First-principles data

wolframite-type ScTaO4 (space group P2/c), gap: G0W0; the Bethe-Salpeter equation (on r²SCAN's bands); BSE-calculated electron–hole binding energy of the lowest-lying spin-singlet exciton: 0.868 eV; energy of the first bright exciton relative to the lowest singlet exciton: 103 meV; E(first non-dark singlet) − E(S1): 103 meV; energy of the lowest singlet exciton relative to the lowest triplet: 107.1 meV
skippenite (Bi2TeSe2); HSE06 with spin-orbit coupling; Eg,dir − Eg (HSE06+SOC): 0.04 eV; SOC-induced band gap narrowing (HSE06): 0.97 eV
Ti3SnN2 (space group P63/mmc), (20-23) surface; DFT-r2SCAN; surface energy per unit area: 1.43 J/m²
Ca3V12O29(BO3) (space group P1), (10-1) surface; DFT-r2SCAN (remark: may be polar); surface energy per unit area: 0.55 J/m²
Sr4Zn2TaSbO10F2(11-1) surface (space group Cm); DFT-r2SCAN; surface energy per unit area: 1.03 J/m²
SmRuGe (space group P4/nmm); DFT-r2SCAN; bulk modulus K: 96 GPa
BaPbAl4O2(BO3)4 (space group P-1); DFT-HSE06; computed Eg: 5.40 eV
NiIn3 (space group I4/mmm); DFT-r2SCAN; magnetization M: 0.00 μB/atom